Sn(NMe2)4 adsorbed on bare RuAl(110), coverage 1.00 per nm², intact | r²SCAN+rVV10 (remark: partly dissociated, with a bond stretched by over 18%; at best metastable, as a reacted form is lower in r2SCAN+rVV10) | shortest bond from adsorbate Sn to surface Ru: 2.92 Å | shortest bond from adsorbate Sn to surface Al: 2.89 Å | shortest bond from adsorbate C to surface Ru: 2.51 Å | shortest bond from adsorbate N to surface Ru: 2.14 Å | shortest bond from adsorbate H to surface Ru: 1.92 Å | largest change in Sn-N bond length on adsorption: 0.395 Å